DFT results

Calculations on cubic CsInF₃ (#225) with r2SCAN+rVV10 yield a G of 14 GPa and a Young's modulus of elasticity of 37 GPa. Calculations on orthorhombic Nb₃Mo₃Tc (#62) with r2SCAN yield a bulk modulus B of 240 GPa. With r2SCAN, we obtain for trigonal NaZr₈TaC₈Sb₂ (#157) a theoretical density of 7.06 g/cc, an energy relative to the most stable decomposition products of 26 meV per atom, a cohesive energy of the solid of 6.92 eV atom⁻¹ and a N(EF) of 0.34 per eV per atom. Calculations on orthorhombic CuAsSe (#60) with HSE06 yield a calculated E_gap of 0.63 eV. Calculations on trigonal Ta₉Nb₇C₁₂N₆ (#162) with r2SCAN yield a heat of formation of -0.78 eV atom⁻¹. Calculations on monoclinic Zn₂Ga₂S₅ (#5) with r2SCAN yield a theoretical density of 3.81 g/cc, an energy relative to the most stable decomposition products of 19 meV per atom and a cohesive energy of the solid of 3.47 eV atom⁻¹. Calculations on ThTaN3 (Pnma) with r2SCAN, Reuss's bound at 300 K yield a bulk modulus in the Reuss approximation at T = 300 K from the r2SCAN meta-GGA of 246.5 GPa. With r2SCAN+U, we obtain for VWO5 (P-1) (remark: the magnetic order is undecided) a largest atom-resolved magnetic moment of 0.71 μ_B, a net magnetization of 0.13 T and an energy by which FM order is favored over the best competing order of 0.5 meV per magnetic atom. With r2SCAN, we obtain for monoclinic Ti₈IrPt₇Ge₈ (#6) a heat of formation of -0.83 eV atom⁻¹. Calculations on the (110) surface of LiZnSiPN4 (I-4) with r2SCAN yield a γ_surf of 2.59 J m⁻². With r2SCAN, we obtain for cubic Mg₂Cu₃Ga (#213) a magnetic moment of 0.00 μB/atom. Calculations on triclinic Ca₈La₈CuFe₈Ta₇O₄₈ (#1) with r2SCAN+U yield a heat of formation of -3.07 eV atom⁻¹. Calculations on triclinic Ba₆Sr₄V₆O₂₅ (#1) with r2SCAN yield a calculated E_gap of 2.58 eV. With r2SCAN+rVV10, we obtain for tetragonal MgGa₂SiAs₄ (#121) a heat of formation of -0.41 eV atom⁻¹. Calculations on monoclinic HgCo₃Si₄O₁₁Cl₂ (#8) with r2SCAN+U+rVV10 yield a G of 34 GPa and a Young's modulus of elasticity of 86 GPa. Calculations on rhombohedral MgB₂N₂ (#166) with r2SCAN+rVV10 yield an average volume per atom of 7.2 Å3/atom. Calculations on trigonal Tl₂Sr₃O₄ (#164) with r2SCAN+rVV10 yield a theoretical density of 7.16 g/cc, an energy relative to the most stable decomposition products of 0 meV per atom and a cohesive energy of the solid of 4.71 eV atom⁻¹. With HSEsol, we obtain for chalcopyrite CdGeAs₂ (#122) a heat of formation of -0.14 eV atom⁻¹. In the lab, CdGeAs2 (I-42d) shows a formation enthalpy of -64.8 kJ/mol. Calculations on NbMnCo2 (P4/mmm) with r2SCAN yield a magnetic moment of 1.51 μB/atom. With r2SCAN, we obtain for monoclinic Hf₂Zr₆C₅O₄ (#12) a heat of formation of -1.95 eV atom⁻¹. With r2SCAN, we obtain for rhombohedral Co₇Ge₂Si₁₆ (#166) a magnetic moment of 0.00 μB/atom. With r2SCAN, we obtain for TlAgMgHgSe4 (I-4) a G of 14 GPa and a Young's modulus of elasticity of 38 GPa. With r2SCAN, we obtain for the (101̄0) surface of hexagonal Sc₃Zr₂Bi₃ (#193) a r2SCAN E_ads(CH₄, molecular) of -0.14 eV. With r2SCAN, we obtain for tetragonal ordered GeTe₀.₄S₁.₆ (#81) a bulk modulus B of 8 GPa.